Simulation summary

titanium aluminum carbide (Ti₃AlC₂) (P6₃/mmc, hexagonal) by r2SCAN → rms thermal displacement of Ti atoms parallel to c at 298 K 0.052 angstrom, u_rms,⊥c(Ti, 298 K) 0.052 angstrom, rms thermal displacement of Al atoms parallel to c at 298 K 0.064 angstrom, u_rms,⊥c(Al, 298 K) 0.096 angstrom, rms thermal displacement of C atoms parallel to c at 298 K 0.063 angstrom, u_rms,⊥c(C, 298 K) 0.057 angstrom
BaSbBr (P21/m) by r2SCAN+rVV10 → Br a-axis RMS displacement at 298 K 0.119 angstrom, rms displacement of Br along the b axis at 298 K 0.117 angstrom, rms thermal displacement of Br atoms parallel to c at 298 K 0.123 angstrom
barium lutetium oxide (BaLu₂O₄) (Pnma, orthorhombic) by r2SCAN → O a-axis RMS displacement at 298 K 0.079 angstrom, rms displacement of O along the b axis at 298 K 0.074 angstrom, rms thermal displacement of O atoms parallel to c at 298 K 0.080 angstrom
Gd₂SiO₄Te (Pbcm, orthorhombic) by r2SCAN → O a-axis RMS displacement at 298 K 0.078 angstrom, rms displacement of O along the b axis at 298 K 0.081 angstrom, rms thermal displacement of O atoms parallel to c at 298 K 0.081 angstrom, Te a-axis RMS displacement at 298 K 0.074 angstrom, rms displacement of Te along the b axis at 298 K 0.092 angstrom, rms thermal displacement of Te atoms parallel to c at 298 K 0.085 angstrom
strontium tin sulfide (SrSnS₂) (P2₁/c, monoclinic) by r2SCAN+rVV10 → Sr a-axis RMS displacement at 298 K 0.127 angstrom, rms displacement of Sr along the b axis at 298 K 0.105 angstrom, rms thermal displacement of Sr atoms parallel to c at 298 K 0.101 angstrom, Sn a-axis RMS displacement at 298 K 0.105 angstrom, rms displacement of Sn along the b axis at 298 K 0.119 angstrom, rms thermal displacement of Sn atoms parallel to c at 298 K 0.117 angstrom
C₃H₅AgOS₂ (P2₁/c, monoclinic) by r2SCAN+rVV10 → C a-axis RMS displacement at 298 K 0.162 angstrom, rms displacement of C along the b axis at 298 K 0.151 angstrom, rms thermal displacement of C atoms parallel to c at 298 K 0.161 angstrom, O a-axis RMS displacement at 298 K 0.169 angstrom, rms displacement of O along the b axis at 298 K 0.139 angstrom, rms thermal displacement of O atoms parallel to c at 298 K 0.173 angstrom
Sr₂GeO₄ (Pna2₁, orthorhombic) by r2SCAN → Sr a-axis RMS displacement at 298 K 0.082 angstrom, rms displacement of Sr along the b axis at 298 K 0.094 angstrom, rms thermal displacement of Sr atoms parallel to c at 298 K 0.091 angstrom, Ge a-axis RMS displacement at 298 K 0.070 angstrom, rms displacement of Ge along the b axis at 298 K 0.070 angstrom, rms thermal displacement of Ge atoms parallel to c at 298 K 0.071 angstrom
Eu2H3Cl (P-3m1) by r2SCAN → rms thermal displacement of Eu atoms parallel to c at 298 K 0.097 angstrom, u_rms,⊥c(Eu, 298 K) 0.099 angstrom, rms thermal displacement of H atoms parallel to c at 298 K 0.175 angstrom, u_rms,⊥c(H, 298 K) 0.163 angstrom, rms thermal displacement of Cl atoms parallel to c at 298 K 0.100 angstrom, u_rms,⊥c(Cl, 298 K) 0.121 angstrom